With LAK on r2SCAN geometries, we obtain for the 102 O atoms in amorphous oxide with a metal composition of In:Ga:Zn = 1:4:1 (melt-quench model no. 8, without defects) (remark: such values missed their lab check; a learned potential made the glass) a mean size of the quadrupole coupling C_Q of ¹⁷O (over all) of 4.25 MHz, a mean size of the quadrupole coupling C_Q of ¹⁷O (over the 77 bonded to 3 metals) of 4.77 MHz and a mean size of the quadrupole coupling C_Q of ¹⁷O (over the 25 bonded to 4 metals) of 2.64 MHz.
With HSE06 on r2SCAN geometries, we obtain for a Ga atom (bonded to 4 O; 3.73 Å from the defect) at an O vacancy holding one H (charge +1; as H on metal; the missing O was bonded to 1 Ga and 3 Zn; nearest metals Zn at 1.8 Å, Zn at 1.9 Å, Zn at 2.8 Å, Ga at 3.0 Å and Zn at 3.2 Å) in amorphous gallium zinc oxide with an atomic Ga:Zn ratio of 1:2 (remark: such values missed their lab check; a learned potential made the glass; includes a lasting rearrangement of the glass) a quadrupole coupling C_Q of ⁷¹Ga of -12.4 MHz.
With RPBE//rev-vdW-DF2, we obtain for the reaction Al(CH3)3* → Al(CH3)2* + CH3* on the Al/Ni termination of NiAl(110) precovered by CH3 at 7.5 per nm² (A = 0.94 nm²) (remark: this method puts whole depositions too far uphill; the layer rearranges into a higher form than its reference, and a lower one may exist; an adsorbed state may be short-lived; the layer rearranges into a lower form than its reference; the layer has a lower arrangement that the search missed) a reaction energy (each species adsorbed separately) of 1.22 eV.
Calculations on a Zn atom (bonded to 5 O; 2.81 Å from the defect) at interstitial H (charge +1; as a hydroxyl; nearest metals Zn at 2.4 Å, Zn at 2.6 Å, Zn at 2.8 Å, Ga at 2.9 Å and In at 3.0 Å) in amorphous oxide with a metal composition of In:Ga:Zn = 1:1:2 with HSE06 on r2SCAN geometries (remark: such values missed their lab check; a learned potential made the glass; includes a lasting rearrangement of the glass) yield a quadrupole coupling C_Q of ⁶⁷Zn of 27.7 MHz.
Calculations on interstitially incorporated K in amorphous Ni55W45 (relaxed from the largest voids, site-averaged) with RPBE on r2SCAN geometries (remark: the same calculation in r2SCAN missed its lab check; a learned potential made the glass; other atoms move most in some hops; single hops understate the barrier to diffusion) yield a barrier of the easiest single hop of 1.91 eV.
With PW6B95-D3(BJ)//ωB97X-D3(BJ), we obtain for the post-reaction adduct of Cu(acetylacetonate)2 + SiH2I2 → Cu(acetylacetonate)I + SiH2IOC(CH3)(CHC(CH3)(O)) in the gas phase (doublet; acac: acetylacetonate) (remark: not checked against measurements) an enthalpy at 298 K relative to the separated reactants of -81.0 kJ/mol.
With PBEsol on r2SCAN geometries, we obtain for the recoil ejection of MoN from the surface of molybdenum (100) (clean starting surface, added nitrogen coverage 15.2 nm⁻²) (whole-group outward normal kick of MoN (shared ligands counted), surface bonds 8 Mo-Mo + 3 Mo-N + 2 N-Mo, Mo depth 1.07 Å below the highest atom, 0.79 nm² cell at 0 K) (remark: the same calculation in r2SCAN missed its lab check on differences between elements' cohesive energies) a frozen-atom removal energy (to take neutral MoN far away with every atom frozen) of 11.17 eV.
With r2SCAN, we obtain for a free-standing 1.34 nm thick (001) film of AlCu3 in Pmmn (with the a axis shorter than b, 12 atomic layers, both faces Al/Cu-terminated and cut 0.77 Å above the next Cu layer, 300 K, current along [100], by projection on atomic spheres) a share of the ballistic conductance (layer 1 from the top, Al/Cu) of 6.5 %, a share of the ballistic conductance (layer 2 from the top, Cu) of 10.1 %, a share of the ballistic conductance (layer 3 from the top, Cu) of 9.5 %, a share of the ballistic conductance (layer 4 from the top, Al/Cu) of 6.6 %, a share of the ballistic conductance (layer 5 from the top, Al/Cu) of 6.9 % and a share of the ballistic conductance (layer 6 from the top, Cu) of 10.3 %.
Calculations on Rh_i diffusion in HfN in Fm-3m with RPBE on r2SCAN geometries (remark: not checked against measurements) yield a migration barrier (in all three dimensions) of 0.93 eV, a solution energy at the highest saddle (against bulk Rh) of 8.67 eV, an energy of the true interstitial above the lowest form, where it takes a host atom's site of 0.65 eV and a migration barrier as a true interstitial, never resting on a host atom's site of 0.28 eV.
With r2SCAN, we obtain for an O atom (bonded to 3 In and 1 Zn; 2.93 Å from the defect) at an O vacancy (charge 0; the missing O was bonded to 4 In; nearest metals In at 1.9 Å, In at 1.9 Å, In at 2.3 Å, In at 2.4 Å and In at 3.8 Å) in amorphous In-Zn oxide (In:Zn = 5:1) (remark: such values missed their lab check; a learned potential made the glass; it may ionize in a larger cell) a quadrupole coupling C_Q of ¹⁷O of 2.64 MHz and a field-gradient asymmetry η of 0.75.
Calculations on γ-InSe (R3m) with Cd on 3.12% of the In sites (5.3×10²⁰ cm⁻³) (bulk layered crystal, periodic array of neutral dopants, site beside 3 Se and 1 In (in its layer's lower half, along z), at the undoped r2SCAN+rVV10 lattice, site symmetry 3m, no spin-orbit coupling) with r2SCAN on r2SCAN+rVV10 geometries (remark: not checked against measurements; another form is close in energy, and other methods may prefer it) yield a band velocity relative to the undoped band's (corrected for the array's band folding, at the Fermi surface) of 0.98, a spectral weight kept by the unfolded band (at the Fermi surface) of 85 %, a share of the band on Cd (at the Fermi surface) of 3.6 % and a share of the band on the replaced atom before doping (at the Fermi surface) of 0.9 %.
Calculations on an O atom (bonded to 2 Ga and 1 Zn at 1.85 to 2.06 Å) in amorphous gallium zinc oxide with an atomic Ga:Zn ratio of 5:1 (melt-quench model no. 5, without defects) with LAK on r2SCAN geometries (remark: such values missed their lab check; a learned potential made the glass) yield a quadrupole coupling C_Q of ¹⁷O of 5.68 MHz.
Calculations on a B-on-N antisite defect (BN) in hexagonal BN (total magnetic moment 1 μB for q = -1 and 0 μB for q = -2) with HSE06 (remark: such energies were too low in their lab check) yield a vertical photoionization energy (electron release from charge -2) of 2.08 eV and a vertical emission energy if radiative (hole capture at charge -2) of 3.46 eV.
Calculations on an O atom (bonded to 3 In and 1 Zn; 2.62 Å from the defect) at an O vacancy (charge 0; the missing O was bonded to 3 In and 1 Ga; nearest metals In at 1.7 Å, In at 2.3 Å, Ga at 2.5 Å, Ga at 2.8 Å and In at 2.8 Å) in amorphous oxide with a metal composition of In:Ga:Zn = 2:3:1 with r2SCAN (remark: such values missed their lab check; a learned potential made the glass) yield a quadrupole coupling C_Q of ¹⁷O of -2.60 MHz and a field-gradient asymmetry η of 0.32.
Calculations on a Zn atom (bonded to 5 O at 1.95 to 2.23 Å) in amorphous In-Zn oxide (In:Zn = 1:5) (defect-free, quenched sample 4) with LAK on r2SCAN geometries (remark: such values missed their lab check; a learned potential made the glass) yield a quadrupole coupling C_Q of ⁶⁷Zn of 6.3 MHz.
Calculations on gaseous SnH2(NMe2)2 (name: bis(dimethylamido)dihydridotin) with binary-encounter-Bethe (BEB) theory on G0W0 levels//ωB97X-D3(BJ) (remark: not checked against measurements) yield an electron-impact ionization rate coefficient (Maxwellian electrons, kT = 2 eV) of 8.5e-16 m³/s, an electron-impact ionization rate coefficient (Maxwellian electrons, kT = 3 eV) of 5.7e-15 m³/s, an electron-impact ionization rate coefficient (Maxwellian electrons, kT = 5 eV) of 3.3e-14 m³/s and an electron-impact ionization rate coefficient (Maxwellian electrons, kT = 10 eV) of 1.6e-13 m³/s.
With PBEsol ΔSCF on HSE06 geometries, we obtain for a C atom (bonded to 1 C at 1.67 Å and 3 Si at 1.93 to 1.94 Å; bonded to the added C; 5.1 Å into the 4H-SiC from the interface) at C on Si's site (charge 0; 3.7 Å into the 4H-SiC from the interface) in a stack of nitrided SiO2 film on a 4H-SiC(11-20) substrate (remark: atoms' shifts narrowly missed their lab check; one small model of the interface) a core-level C 1s binding-energy shift (relative to the mean line inside the 4H-SiC without the defect) of 0.71 eV, an initial-state part of the C 1s shift (relative to the mean line inside the 4H-SiC without the defect) of 0.84 eV and a final-state (screening) part of the C 1s shift (relative to the mean line inside the 4H-SiC without the defect) of -0.13 eV.
Calculations on Ge_i diffusion in AlV2C in P63/mmc with r2SCAN yield a magnetic moment of Ge (in the lowest state) of 0 μB, a relaxation volume (in the lowest state) of 15.5 Å³, a shortest Ge-Al distance (in the lowest state) of 2.25 Å and a shortest Ge-V distance (in the lowest state) of 2.67 Å.
With HISS, we obtain for O-site N with added H close to the a-Al2O3/a-InGaZnO4 interface (at a depth of 0.6 Å in amorphous InGaZnO4 from interface 2) (remark: one site in one model; includes a wider rearrangement of the stack; an unsure charge correction; its depth differs with its charge; the passivant doesn't stay bonded at the defect; not checked against measurements) a passivation reaction energy (negative if exothermic) exchanging atoms with H2 molecules (Fermi level at mid-gap of amorphous InGaZnO4) of -1.70 eV.
With PBE0-D3(BJ) on r2SCAN+rVV10 geometries, we obtain for the reaction Si-O + HCl → Si-Cl + H-O of one molecule with one Si-O bond in low-density non-crystalline SiO2 (arithmetic mean across 3 typical bonds) (remark: barely checked against measurements; the glass is a bond-switching model; probably about 0.2 eV too low, to judge by coupled cluster on molecules) a transition-state energy (relative to the free gas and the empty glass) of 1.69 eV and an activation barrier (from the molecule's lowest state beside the bond) of 2.04 eV.
Calculations on a surface O atom (bonded to 2 H and Ti; donating 2 H bonds to O; 0.3 Å above the adsorbate-free surface's top heavy atom) beside reacted HF (split into F (on Ti) and H (on O)) on hydroxylated anatase TiO2(001) slab with 4.7 terminally bound OH per nm² of surface (at a coverage of 0.78/nm²) with PBEsol ΔSCF on r2SCAN+rVV10 geometries (remark: its lab check passed, but had no case like this; the real surface's full reconstruction is left out; other products may be lower) yield a core-level O 1s binding energy (from the vacuum level of the adsorbate-free surface, calibrated to one measured line) of 538.85 eV and a core-level O 1s binding-energy shift (relative to the substrate's own line) of 3.16 eV.
With rev-vdW-DF2, we obtain for an ordered monolayer of the phosphonic acid C12H27O3P (R-PO(OH)2 → RPO3* + H2, R = dodecyl) on clean aluminum (111) surface (4.15 × 10¹⁴ molecules/cm², 2 per cell) (remark: not checked against measurements; a thicker slab binds a little more weakly) a reaction energy per molecule (from the uncoated surface and the gas, negative if favourable) of -4.14 eV and a reaction energy per area (from the uncoated surface and the gas, negative if favourable) of -17.2 eV/nm².
Calculations on an As–As bonded As dangling bond with two further Ga back-bonds, close to the Al2O3-on-As-terminated GaAs(001) interface (1.6 Å into the GaAs from interface 2, the lower As-terminated (001) face of GaAs against Al2O3, total charge 0, reaction: among the atoms of As-H + HF, a step that breaks As-H, As-H, Ga-As and Al-F and forms As-As, As-H, Ga-H, Al-F, O-Al and Al-F) with r2SCAN+rVV10 (remark: one path at one site in one model; an end point may not be fully relaxed; the path dips below its start; not checked against measurements) yield an energy of the initial state relative to the neutral passivated site alone and HF in the gas of -1.93 eV.
With RPBE//rev-vdW-DF2, we obtain for the reaction PF3* → PF2* + F* on Rh(100) an activation barrier from the adsorbed reactant of 1.09 eV and an energy of the transition state relative to the gas-phase reactant of -0.17 eV.
Calculations on Nb-substituted BaZrO3 perovskite (2 Nb replacing Zr, 1 Ba vacancy, 8-f.u. cell) (most stable ordering found, relaxed to zero stress, space group R-3m, pc axes ordered a ≤ b ≤ c, single domain at 0 K, clamped lattice) with LDA (remark: the same calculation in r2SCAN+rVV10 missed its lab check) yield a mean static permittivity of 74.4, a static permittivity along a of 74.4, a static permittivity along b of 74.4 and a static permittivity along c of 74.4.
Calculations on cleavage through a sheet of Hf on Ti sites in the (100) plane of TiN in Fm-3m (1 Hf per 4 primitive 2D cells (2.79 nm⁻²), neutral cell, cleavage plane between layers 2.12 Å apart, both faces expose Ti and N) with r2SCAN (remark: not checked against measurements) yield a change in the relaxed work of separation per Hf atom (its segregation energy from the crystal to the new surface, negative if it embrittles) of -0.38 eV, a relative change in the relaxed work of separation (from the pure crystal's) of -5.8 % and a relaxed work of separation (both faces together) of 2.79 J/m².
Calculations on the gas-phase protolysis YCp3 + N2H4 → Y(NH2NH)Cp2 + CpH with PBE0-D3(BJ)//ωB97X-D3(BJ) (remark: the same calculation in ωB97M-V missed its lab check on transition metals' reaction enthalpies) yield a reaction enthalpy at 298 K of 46.1 kJ/mol.
Calculations on a Ga atom (bonded to 5 O at 1.91 to 2.02 Å) in amorphous gallium zinc oxide with an atomic Ga:Zn ratio of 2:1 (melt-quench model no. 6, without defects) with r2SCAN with semicore states (remark: such values missed their lab check; a learned potential made the glass) yield a quadrupole coupling C_Q of ⁷¹Ga of 27.7 MHz.
With r2SCAN+rVV10, we obtain for the reaction GeH3* + H* → GeH2* + H2(g) (elimination from an adsorbed fragment; the group's H leaves with the other site's H) at the two atoms of one dimer (Ge-GeH3 and Ge-H) on otherwise hydrogen-terminated Si(001) 2x1 surface (surface supercell of 2.36 nm²) (remark: not checked against measurements; the path ends above the lowest product, and the step's own rise may be far lower; the path's product lies well above the lowest) an overall barrier (largest rise from any state to a later one, desorption included) of 2.22 eV.
Calculations on Zn incorporated on the Si sublattice where Si-terminated CoSi2(111) meets β-Si3N4(0001) in a coincidence lattice (Si-site substitutional solute 2.3 Å off the interface plane, 1 solute per 0.49 nm², 4:1 surface-cell ratio, 0° in-plane rotation, Si3N4 under -1.2% and -1.2% strain) with r2SCAN (remark: not checked against measurements; an idealized interface, with no sites tried inside the Si3N4; depends on the coverage, as the cell is narrow) yield a segregation energy from a substitutional site in bulk CoSi2 (negative if bound) of -0.34 eV.
With DD-PBE0 on HSE06 geometries, we obtain for a Ga–Mg defect pair (GaAl–MgAl) in α-Al2O3 in R-3c (charge +1, spin 1, about C1 symmetry, nucleus: O with 3 Al at 1.88 to 2.06 Å and 1 Mg at 2.34 Å, with the most spin) an isotropic ¹⁷O hyperfine coupling a of -28.0 MHz, an axial ¹⁷O hyperfine coupling b (A∥ = a + 2b) of -61.0 MHz, a quadrupole coupling eQVzz/h of ¹⁷O of -13.6 MHz and a net spin on the atom (in its Voronoi cell) of 0.789 electrons.
Calculations on a Sc–H defect pair (Sc_Hf–H_i) in o-HfO2 in Pca21 (q = -1, S = 1/2, approximately C1 symmetry) with PBEsol on HSE06 geometries (remark: this charge is never the stable one; the electron may be partly the host's own) yield a net spin on all the H atoms of 0.23 electrons, a net spin on all the Hf atoms of 0.44 electrons, a net spin on all the O atoms of 0.33 electrons and a net spin on all the Sc atoms of 0.01 electrons.